Computed values

Compound, Space group, Case, Method, Remark, Result
"Hf(NEtMe)4 adsorbed on hydroxylated monoclinic ZrO2(-111), with 4.5 bridging OH per nm²", -, associative (non-dissociative) adsorption at 0.75 nm⁻², r2SCAN+rVV10, "at best metastable, as a reacted form is lower in r2SCAN+rVV10; a bond of the surface opens", d_min(N_ads-Zr_surf) 2.41 angstrom; d_min(Hf_ads-O_surf) 2.17 angstrom; largest change in hafnium-nitrogen bond length on adsorption 0.321 angstrom; largest change in carbon-nitrogen bond length on adsorption 0.036 angstrom; largest change in carbon-hydrogen bond length on adsorption -0.020 angstrom
amorphous In-Ga-Zn-O (In:Ga:Zn = 5:1:3), -, "Zn atom (bonded to 4 O at 1.93 to 2.00 Å), quenched structure 1, no defects", r2SCAN with semicore states, such values missed their lab check; a learned potential made the glass, electric quadrupole interaction constant C_Q(⁶⁷Zn) -16.3 MHz
the gas-phase reaction IrHF4 → IrF3 + HF, -, -, ωB97M-V//PBE0-D3(BJ), not checked against measurements; spin-orbit coupling is treated only roughly; a ground state's spin is unsure, "molar enthalpy of reaction, Δ_rH_m, at 298 K 18.9 kJ mol⁻¹; Gibbs energy change on reaction at 298 K and 1 bar -27 kJ mol⁻¹; Gibbs energy change on reaction at 500 K and 1 bar -58 kJ mol⁻¹; Gibbs energy change on reaction at 700 K and 1 bar -88 kJ mol⁻¹"
intermediate in the aqueous cleavage of the Si-Si bond of SiH(SiH3)2-SiH3 (a cluster model of silicon) by HF with H3O⁺, -, "3 further explicit waters, etchant at 1 mol/L, its parts already together, associative path; at this point: adduct", ωB97M-V/SMD//B3LYP-D4, -, Si–Si(leaving group) Wiberg bond index 0.75; IAO net charge q(Si) of the central atom 0.45 e; IAO atomic charge on the departing Si atom 0.15 e; WBI of the newly formed Si–F bond 0.34
"Hf0.5Zr0.5O2:(Sc,Nb) in the polar Pca2₁ phase, on 12.5% and 12.5% of cation sites respectively", -, "fully relaxed, single Hf12Zr12Sc4Nb4O64 SQS", HSE, not checked against measurements, bulk modulus (Voigt–Reuss–Hill average) 187 GPa; GH 106 GPa
"Al-terminated D023 Al3Zr(110) with a flat, clean surface", -, "single primitive cell in the surface plane, no lateral supercell", r2SCAN + Boltzmann transport, this method missed its lab check on pure metals, "non-specularity 1 − p of electron scattering (0 if specular) 0.334; ⟨Δρ·d⟩ per surface, average over current directions, thick film 16.78 μΩ cm nm; one surface's contribution to (ρ − ρ0)d in a thick film with current along [1-10] 12.92 μΩ cm nm; one surface's contribution to (ρ − ρ0)d in a thick film with current along [001] 20.83 μΩ cm nm; diffuse scattering fraction 1 - p before relaxation (0 for specular scattering) 0.478; resistivity increase due to surface scattering times film thickness, per surface, for thick films with specularity set to zero 50.28 μΩ cm nm"
the gas-phase ion-pair formation e⁻ + HfCl2(OEt) → HfCl(OEt)⁺ + Cl⁻ + e⁻, -, -, ωB97M-V//ωB97X-D3(BJ), not checked against measurements, thermodynamic threshold energy at 0 K 8.33 eV
bulk crystalline ZnCl2, Pna21, etch reaction ZnCl2(s) + 2 HCOOH(g) → Zn(HCOO)2(g) + 2 HCl(g), HSE06-D3(BJ)//r2SCAN+rVV10, only r2SCAN+rVV10 has a lab check's verdict, "overall reaction energy, normalized per atom removed 2.56 eV"
"amorphous WO3 with 4.1 OH per nm² (a model of tungsten's native oxide), carrying the product of Mo(CO)6 → Mo(CO)5* + CO", -, "reaction Mo(CO)5* + H2 → Mo(CO)5(H2) (which leaves the surface), 1.46 nm² cell, gas at 10 Pa", transition-state theory on r2SCAN+rVV10, not checked against measurements; one patch of a glass that a learned potential made; the precursor's own reaction is doubtful, kB T² d ln k/dT for the reaction from the adsorbed state at 250 °C 0.58 eV; base-10 logarithm of the Arrhenius A factor for reaction from the adsorbed precursor state in s⁻¹ at 250 °C 11.7; log10 of the rate constant from the adsorbed state in s⁻¹ at 250 °C 6.1; log10 of the backward rate constant (s⁻¹) at 250 °C 9.2; log10 of the reaction probability per impingement at T = 250 °C -6.6
the gas-phase ion-pair formation e⁻ + BCl2(SMe) → BCl2⁺ + SMe⁻ + e⁻, -, -, ωB97M-V//ωB97X-D3(BJ), not checked against measurements, thermodynamic threshold energy at 0 K 9.90 eV
cubic diamond (C), -, "Y_C defect, -1 charge state, excluding phonon scattering by free carriers", HSE06 (partly with r2SCAN force constants) + T-matrix and Boltzmann transport, "the same calculation in r2SCAN missed its lab check on dopants that give free carriers; from a small supercell, whose images affect the defect strongly", "lattice thermal conductivity at 300 K for a defect concentration of 1 × 10¹⁷ cm⁻³ 2570 W/(m·K); κ_lat(300 K) at a defect concentration of 1×10¹⁸ cm⁻³ 2360 W/(m·K); lattice thermal conductivity at 300 K for a defect concentration of 1 × 10¹⁹ cm⁻³ 1490 W/(m·K); κph (T = 300 K, N_def = 1 × 10²⁰ cm⁻³) 419 W/(m·K)"
amorphous HfO2 surface bearing 6.7 OH groups per nm², -, "reaction O-H* + Hf(MeCp)2Me2 → O-Hf(MeCp)2Me* + CH4 (Hf(MeCp)2Me2 = dimethylbis(methylcyclopentadienyl)hafnium) at a full inhibitor layer of aniline (bound by aniline + OH* → C6H6N* + H2O; 4.2 per nm²), less one molecule per cell,, in-plane cell area 1.19 nm²", HSE06-D3(BJ)//r2SCAN+rVV10, "not checked against measurements; a surface atom is drawn up, over an unknown barrier; an unconfirmed saddle; one patch of a glass that a learned potential made", "apparent activation energy relative to the separated reactants 1.35 eV; activation barrier relative to the adsorbed state 2.25 eV; transition-state energy difference between the inhibited and uninhibited surfaces (inhibited − uninhibited, each at its best site) 1.97 eV"